## K2VBr4F2 [I4/mmm, no. 139]
r2SCAN+U+rVV10 shifted to the HSE06 gap results
refractive index for 589 nm light polarised normal to the c axis: 1.98
index of refraction for c-polarized light (589 nm): 1.78